First-principles data

Calculations on MoO2Cl2 adsorbed on a full inhibitor layer of butyltrihydroxysilane (bound by Si(nBu)(OH)3 + H* → SiC4H11O2* + H2O; 2.8 per nm²), less one molecule per cell, on amorphous SiO2 with 4.1 OH per nm² (1.45 nm² cell, gas at 10 Pa) with transition-state theory on HSE06-D3(BJ)//r2SCAN+rVV10 (remark: not checked against measurements; one patch of a glass that a learned potential made; the slab has a lower form; with estimated vibrations) yield a lg θeq for molecular adsorption at 400 °C, with no reactions considered of -6.5.

With transition-state theory on rev-vdW-DF2//r2SCAN+rVV10, we obtain for bis(tert-butylimido)bis(dimethylamido)molybdenum adsorbed on a full inhibitor layer of (dimethylamino)trimethylsilane (bound by SiMe3(NMe2) → SiC5H14N* + ½ H2; 2.0 per nm²) on bare Mo(110) (1.54 nm² cell, gas at 10 Pa) (remark: not checked against measurements; the inhibitors move aside, over an unknown barrier; with estimated vibrations) a lg θeq for molecular adsorption at 250 °C, with no reactions considered of -6.3.

With transition-state theory on optB88-vdW//r2SCAN+rVV10, we obtain for MoOF4 adsorbed on a full inhibitor layer of aniline (bound by aniline + OH* → C6H6N* + H2O; 4.5 per nm²), less one molecule per cell, on a-Al2O3 with an OH site density of 7.2 sites/nm² (1.11 nm² cell, gas at 10 Pa) (remark: not checked against measurements; one patch of a glass that a learned potential made; the adsorbed precursor has a lower state, perhaps behind a barrier; the slab has a lower form; with estimated vibrations) a lg θeq for molecular adsorption at 400 °C, with no reactions considered of -5.4.

Calculations on HfCl4 adsorbed on a full inhibitor layer of 1,2-ethanedithiol (bound by ethanedithiol → C2H4* + 2 S* + H2; 2.0 per nm²), less one molecule per cell, on pristine W(110) (1.48 nm² cell, gas at 10 Pa) with transition-state theory on r2SCAN+rVV10 (remark: not checked against measurements; with estimated vibrations) yield a lg θeq for molecular adsorption at 250 °C, with no reactions considered of 0.0.

With transition-state theory on r2SCAN+rVV10, we obtain for tetrakis(ethylmethylamido)hafnium adsorbed on a full inhibitor layer of acetylacetone (enol) (bound by Hacac → C5H7O2* + ½ H2; 2.5 per nm²) on pristine Ru(0001) (1.57 nm² cell, gas at 10 Pa) (remark: not checked against measurements; with estimated vibrations) a lg θeq for molecular adsorption at 250 °C, with no reactions considered of -6.4.

Calculations on HfCl4 adsorbed on a full inhibitor layer of butylamine (bound by BuNH2 → C4H11N*; 1.7 per nm²), less one molecule per cell, on a-Si3N4 with 4.3 NH2/nm² and 4.3 NH/nm² (1.16 nm² cell, gas at 10 Pa) with transition-state theory on r2SCAN+rVV10 (remark: not checked against measurements; one patch of a glass that a learned potential made; the slab has a lower form; with estimated vibrations) yield a lg θeq for molecular adsorption at 250 °C, with no reactions considered of 0.0.

With transition-state theory on rev-vdW-DF2//r2SCAN+rVV10, we obtain for tetrakis(tert-butoxo)hafnium adsorbed on a full inhibitor layer of aniline (bound by aniline + OH* → C6H6N* + H2O; 4.2 per nm²) on a-HfO2 with an OH site density of 6.7 sites/nm² (1.19 nm² cell, gas at 10 Pa) (remark: not checked against measurements; crowded by its periodic images; one patch of a glass that a learned potential made; with estimated vibrations) a lg θeq for molecular adsorption at 250 °C, with no reactions considered of -9.4.

With transition-state theory on r2SCAN+rVV10, we obtain for HfCl4 adsorbed on a full inhibitor layer of aniline (bound by aniline → C6H6N* + ½ H2; 4.5 per nm²), less one molecule per cell, on clean TiN(100) (1.78 nm² cell, gas at 10 Pa) (remark: not checked against measurements; with estimated vibrations) a lg θeq for molecular adsorption at 250 °C, with no reactions considered of -6.8.